Calculations on Pd_C in 4H-carborundum (4H phase, defect on the C h site, charge state +2, without free-carrier scattering, orientationally averaged) with HSE06 (partly with r2SCAN force constants) + T-matrix and Boltzmann transport (remark: the same calculation in r2SCAN missed its lab check on dopants that give free carriers; the defect's scattering is probably a little low; rough, as it's largely extrapolated to long waves; from a small supercell, whose images affect the defect strongly) yield a 300 K lattice thermal conductivity at a defect density of 1E21 cm-3 of 37.8 W m⁻¹ K⁻¹.